With HSE06, we obtain for Ni on Ti's site in rutile TiO2 in P42/mnm (charge -2, spin 1, about D2h symmetry) a total net spin on nickel atoms of 1.73 electrons, a total net spin on oxygen atoms of 0.20 electrons and a total net spin on titanium atoms of 0.07 electrons.